Computed values

Ta (Im-3m), interstitial Br, under 1 bar each of HBr and H2, if no compound forms by r2SCAN (remark: not checked against measurements) -> log10 of the solubility in Br atoms per host atom (100 °C) -63.4, log10 of the solubility in Br atoms per host atom (400 °C) -37.4, log10 of the solubility in Br atoms per host atom (800 °C) -25.3
TiAl (P4/mmm), interstitial Br, under 1 bar each of HBr and H2, if no compound forms by r2SCAN (remark: not checked against measurements; run without spin, though r2SCAN would give the crystal moments) -> log10 of the solubility in Br atoms per host atom (100 °C) -66.4, log10 of the solubility in Br atoms per host atom (400 °C) -39.3, log10 of the solubility in Br atoms per host atom (800 °C) -26.6